r²SCAN gives the (10-10)-plane 180° domain wall of wz-MgS (IDB* zigzag inversion domain boundary, -3% biaxial strain perpendicular to the c axis) (remark: not checked against measurements) a wall energy of 104.7 mJ/m², a barrier for the whole wall to move one step of 267.2 mJ/m² and a change in polarization across the wall of 122.1 μC/cm². RPBE-D3//r2SCAN+rVV10 predicts that HfCl4 at the mono-Cl-terminated Si(111) surface, one Cl per topmost Si (intact molecule, surface coverage 0.87 nm^-2) (remark: not checked against measurements) has an adsorption energy (negative if bound) of -0.31 eV. r²SCAN gives an O atom (bonded to 2 Hf at 2.00 to 2.03 Å and 1 Ti at 2.00 Å; 2.8 Å from the defect's centre; 2.0 Å into the amorphous HfO2 from the electrode's outer plane) at an O vacancy (1.8 Å into the amorphous HfO2 from the electrode's outer plane) in a stack of Ti3AlC(001)/a-HfO2/Ti3AlC(001) stack (remark: one small model of the interface; the stack's own moments are left out) a Bader charge of O (ground state) of -1.37 e and a gain of electrons on the atom with a core hole (in the bands within about 1 eV of the Fermi level) of -0.02. optB88-vdW//r2SCAN+rVV10 gives the reaction CCTBA → Co2(CO)5(C6H10)* + CO (CCTBA = dicobalt hexacarbonyl tert-butylacetylene) on amorphous SiO2 surface bearing 4.1 OH groups per nm² (supercell area of 1.45 nm²) (remark: not checked against measurements; one patch of a glass that a learned potential made; the slab has a lower form) a reaction energy (from the separated reactants to the adsorbed products) of 0.08 eV, a reaction energy (from the separated reactants to the separated products) of 0.42 eV and a desorption energy of the gaseous product of 0.34 eV. r2SCAN+rVV10 gives lead-doped ZrO2, monoclinic P21/c polymorph, 9.38% cation-site substitution, 4.69% of O sites vacant as compensation (cell and ions relaxed to zero stress, single Zr29Pb3O61 SQS cell) an effective coordination number of Pb of 5.2, a mean bond length of Pb of 2.396 Å, an effective coordination number of Zr of 6.4, a mean bond length of Zr of 2.133 Å, an effective coordination number of O of 3.3 and a mean bond length of O of 2.140 Å. ωB97M-V//PBE0-D3(BJ) gives the gas-phase reaction ScCl2I → ScCl2 + I (remark: not checked against measurements; unsure, as CCSD(T) disagrees) a bond dissociation enthalpy at 298 K of 330.5 kJ/mol, a Gibbs energy of reaction at 298 K and 1 bar of 293 kJ/mol, a Gibbs energy of reaction at 500 K and 1 bar of 267 kJ/mol and a Gibbs energy of reaction at 700 K and 1 bar of 240 kJ/mol. ωB97M-V//ωB97X-D3(BJ) gives gaseous XeF (name: xenon monofluoride) a F 2p share of the extra electron's orbital in the fragmented anion of 92 %, a Xe 5p share of the extra electron's orbital in the fragmented anion of 6 % and a root-mean-square radius of the extra electron's orbital in the fragmented anion of 1.2 Å. ωB97M-V//ωB97X-D3(BJ) gives gaseous Co(SiH3)(CO)3 (name: tricarbonyl(silyl)cobalt) a Co 3d share of the extra electron's orbital in the relaxed anion of 30 %, a C 2p share of the extra electron's orbital in the relaxed anion of 25 %, a Si 3p share of the extra electron's orbital in the relaxed anion of 14 %, a O 2p share of the extra electron's orbital in the relaxed anion of 12 %, a Co 4s share of the extra electron's orbital in the relaxed anion of 7 % and a Si 3s share of the extra electron's orbital in the relaxed anion of 4 %. PBEsol predicts that anatase TiO2 with 1 Sn for Ti in 8 formula units ((101) film at -2% biaxial strain, space group Cm, the ideal anatase cell's axes) (remark: the same calculation in PBEsol on the r2SCAN+rVV10 structure missed its lab check) has an optical permittivity along a of 6.19, an optical permittivity along b of 6.49 and an optical permittivity along c of 5.86. transition-state theory on HSE06-D3(BJ)//r2SCAN+rVV10 predicts that the reaction N-H* + Si(nPr)Cl3 → N-Si(nPr)Cl2* + HCl (Si(nPr)Cl3 = trichloro(propyl)silane) on NH2/NH-terminated amorphous Si3N4 (4.3 NH2/nm², 4.3 NH/nm²) (cell footprint 1.16 nm², gas pressure set to 10 Pa) (remark: r2SCAN+rVV10 missed its lab check on sticking probabilities; its edge-sharing tetrahedra may be unusually reactive; one patch of a glass that a learned potential made; the slab has a lower form) has a Arrhenius activation energy of the reaction from the adsorbed state (250 °C) of 0.51 eV, a log10 of the rate constant of the reaction from the adsorbed state in s⁻¹ (250 °C) of 5.6, a log10 of the reverse rate constant in s⁻¹ (250 °C) of 8.4 and a log10 of the reaction probability per collision (250 °C) of -4.8. PBEsol gives the point defect S(C) in 3C-SiC (charge state +2) an on-site force constant of S (in any direction) of 18.6 eV/Å². PBEsol on r2SCAN geometries gives Mg on Cu's site at the intrinsic stacking fault on (111) in Cu [Fm-3m] (remark: not checked against measurements) a segregation energy (on the site nearest the fault plane, negative if bound) of -0.045 eV. ωB97M-V//ωB97X-D3(BJ) predicts that gaseous Mo(NtBu)Br (name: bromo(tert-butylimido)molybdenum) has a Mo 4d share of the orbital emptied by vertical ionization of 42 %, a Mo 5s share of the orbital emptied by vertical ionization of 42 %, a N 2p share of the orbital emptied by vertical ionization of 7 %, a share of the orbital emptied by vertical ionization that lies outside the free atoms' occupied shells of 5 % and a root-mean-square radius of the orbital emptied by vertical ionization of 1.7 Å. PBEsol in Quantum ESPRESSO on r2SCAN+rVV10 geometries gives a short-circuited ZrN(111)/Al0.67Sc0.33N(0001)/ZrN(111) capacitor with a wurtzite film and N-terminated electrodes (single-domain film of 8 cation layers, zigzag-chain ordering of the minority cation, abrupt interfaces, rocksalt ZrN coherently strained to the film) (remark: the same calculation in HSE06 missed its lab check; an electrode reconstructed) an electron barrier (interface that the polarization points away from) of 1.77 eV, an electron barrier (interface that the polarization points toward) of 1.08 eV, a hole barrier (interface that the polarization points away from) of 0.88 eV and a hole barrier (interface that the polarization points toward) of 1.58 eV. rev-vdW-DF2 predicts that Al(CH3)ClF adsorbed at the Al-terminated γ-TiAl(110) surface has a zero-point energy change on adsorption of 0 eV, a net Bader charge on the adsorbate of -1.03 e, a work function change on adsorption (one adsorbate per 1.37 nm²) of 0.32 eV and a highest harmonic wavenumber of the adsorbate of 2999 cm-1. optB88-vdW//rev-vdW-DF2 gives Ru(cyclo[C(C(CH3)2)CHCHC(CH3)CHCH])(chd) adsorbed on Ru(0001) (chd: 1,3-cyclohexadiene) (remark: the same calculation in rev-vdW-DF2 missed its lab check; a bond is so stretched that an adsorbate may be little more than its pieces; some starts fell apart, so it may be short-lived) a formation energy (against Ru(s), CH4(g) and H2(g)) of 12.46 eV. optB88-vdW on rev-vdW-DF2 geometries gives an ordered monolayer of the phosphonic acid C4H11O3P (R-PO(OH)2 → RPO3H* + ½ H2, R = butyl) on bare (110)-oriented tantalum surface (remark: not checked against measurements; a small difference, which magnifies errors; at one density or more, a proton has passed between the heads, so the equation gives their average form) a reaction energy per added molecule (on going from 4.35 to 5.21 per nm², negative if favourable) of -2.2 eV. DD-PBE0 gives fluorine substituting for oxygen in amorphous InGaZnO4 with a low density of 5.53 g/cm³ (O site with d(O–Ga) = 1.91 Å and d(O–Zn) = 2.01, 2.03, 2.19 Å in the defect-free cell) (remark: a learned potential made the glass; not checked against measurements; one site in one model) a transition level below conduction band (+1/-1) of -0.05 eV. HSE06 predicts that Al0.75Sc0.25N:P (wurtzite, 8.33% of anion sites substituted) (zero stress, one Al36Sc12P4N44 special quasirandom structure (SQS), single-domain) (remark: not checked against measurements) has an elastic constant C11 of 311 GPa, an elastic constant C12 of 148 GPa, an elastic constant C13 of 111 GPa, an elastic constant C33 of 246 GPa and an elastic constant C44 of 99 GPa. r2SCAN+rVV10 predicts that the reaction Si-Si + HF → Si-F + H-Si of one molecule with one Si-Si bond in amorphous Si:H at 10 at.% H concentration (cell composition H12Si108) (at one 2.49 Å bond picked for a low transition state, with the attacked Si bonded to 4 Si, and the leaving Si to 4 Si at angles of 82°, 111° and 132° to the bond, at the transition state) (remark: a learned potential made the glass; other bonds change too; the highest of 2 saddles) has an imaginary wavenumber with the rest of the glass held still of 1006 cm-1, a distance from the attacked Si to the leaving Si of 2.73 Å, a distance from the attacked Si to the molecule's F of 2.85 Å, a distance from the molecule's F to the transferred H of 1.35 Å and a distance from the leaving Si to the transferred H of 1.93 Å. r²SCAN gives P substituting for W at the coincidence interface of tetragonal WSi2(110) with Si-terminated 3C-SiC(111) (substitutional on W (2.7 Å from the interface plane, one solute per 0.71 nm²), 4:9 commensurate cells, misorientation 0.2°, SiC strains -1.7% and -2.5%) (remark: not checked against measurements; an idealized interface, with no sites tried inside the SiC) a segregation energy from a substitutional site in bulk WSi2 (negative if bound) of -1.59 eV. RPBE//rev-vdW-DF2 gives the reaction Ti(N(CH3)2)2Cl2* + Al(C2H5)2* → Ti(N(CH3)2)2Cl* + Al(C2H5)2Cl* on Al-terminated Al3Ti(110) (remark: this method puts whole depositions too far uphill) a reaction energy (each species adsorbed separately) of -0.07 eV. r2SCAN+rVV10 predicts that atomic O adsorbed on bare tetragonal SrTiO3(001), TiO2-ended (coverage of 0.83 nm⁻²) (remark: the real surface's reconstruction is left out) has a net Bader charge on the adsorbate of -0.52 e, a vacuum level shift on adsorption of 0.20 eV and a magnitude of the adsorbate's Hirshfeld spin moment of 0.00 μB. ωB97M-V//ωB97X-D3(BJ) predicts that the gas-phase dissociation SiHBr2I⁻ → SiHBrI⁻ + Br (remark: not checked against measurements) has a dissociation energy at 0 K of 2.19 eV.